First-principles data

NaPtAlO<sub>4</sub> (Imma, no. 74) was studied in r2SCAN, where its ratio of bulk to shear moduli (K/G) equals 2.42, its longitudinal elastic wave velocity (v<sub>l</sub>) equals 5.96 km/s, its speed of sound (transverse waves) equals 3.08 km/s, its average speed of sound equals 3.44 km/s, its θ<sub>D</sub> equals 460 K and its κ<sub>min</sub> equals 1.4 W m-1 K-1. Within r2SCAN+rVV10, IrSb<sub>3</sub>S<sub>6</sub> (P2<sub>1</sub>/m, no. 11) is found to have an effective hole mass along a direction tilted 16° from the normal to the a–b plane of 0.72 m_e, a hole eff. mass (b direction) of 0.83 m_e and an effective hole mass along a direction 16° from the a axis of 1.9 m_e. Within r2SCAN+U, NaCr(CO<sub>3</sub>)(SO<sub>4</sub>) (P2<sub>1</sub>, no. 4) is found to have a Cr 3d PDOS per atom integrated over occupied states of 4.1, a VBM-referenced center of mass of the occupied Cr 3d partial DOS of -1.99 eV, a C 2p PDOS per atom integrated over occupied states of 1.4, a VBM-referenced center of mass of the occupied C 2p partial DOS of -5.54 eV, a S 3p PDOS per atom integrated over occupied states of 1.2 and a VBM-referenced center of mass of the occupied S 3p partial DOS of -7.34 eV. Within r2SCAN, Y<sub>2</sub>Rh<sub>5</sub>Zn<sub>2</sub>Sn (P4/mbm, no. 127) is found to have a Sn 5s PDOS per atom integrated over occupied states of 1.3, a normalized first moment of the occupied Sn 5s projected density of states about E<sub>F</sub> of -8.02 eV, a Sn 5p PDOS per atom integrated over occupied states of 2.7 and a normalized first moment of the occupied Sn 5p projected density of states about E<sub>F</sub> of -3.32 eV. CsRb2Sb2Br9 (P-3m1) was studied in r2SCAN+rVV10, where its m*<sub>DOS</sub> (electrons) equals 1.2 m_e, its effective conduction band density of states (300 K) equals 3.1e+19 cm^-3, its spacing of the two lowest CBs equals 0.18 eV, its hole effective mass m<sub>h</sub>* equals 0.80 m_e, its m<sub>h</sub>* (DOS) equals 1.6 m_e and its VB effective density of states at 300 K equals 4.9e+19 cm^-3. Within r2SCAN+rVV10, MnC6N2H4Br2 (P2_1, No. 4) is found to have an effective mass of electrons of 5.40 m_e. K<sub>2</sub>PbUO<sub>6</sub> (Fm-3m, no. 225) was studied in HSE06, where its theoretical electronic band gap equals 3.12 eV. RhPt6Ag (P4/mmm) was studied in r2SCAN, where its interband ε<sub>2</sub> at 3 eV equals 12 and its interband ε<sub>2</sub> at 5 eV equals 4.6. Within r2SCAN, MgZnO<sub>2</sub> (Pna2<sub>1</sub>, no. 33) is found to have a hole effective mass along c of 3.4 m_e, a hole effective mass along the a axis of 3.8 m_e and a hole eff. mass (b direction) of 4.5 m_e. Within r2SCAN+rVV10, CsCdPuS<sub>3</sub> (Cmcm, no. 63) is found to have an energy above hull (E<sub>hull</sub>) of 1 meV atom⁻¹, a cohesive energy per atom of 4.07 eV per atom, a mass per unit volume of 5.56 g cm⁻³ and a ΔE<sub>f</sub> with SOC of -1.551 eV per atom. Within r2SCAN, MgZrPd<sub>6</sub> (P4/mmm, no. 123) is found to have a resistivity–mean free path product along the worst axis of 14.3 ×10⁻¹⁶ Ω m². Within r2SCAN, Nb<sub>5</sub>Co<sub>4</sub>P<sub>4</sub> (I4/m, no. 87) is found to have an electric field gradient (EFG) V<sub>zz</sub> at cobalt nuclei of -1.83 ×10²¹ V/m², an EFG asymmetry parameter η at the Co site of 0.69, an absolute value of the nuclear quadrupole coupling constant of cobalt of 18.6 MHz, a highest Co NQR frequency of 3.78 MHz, an electric field gradient (EFG) V<sub>zz</sub> at phosphorus nuclei of -1.16 ×10²¹ V/m² and an EFG asymmetry parameter η at the P site of 0.68.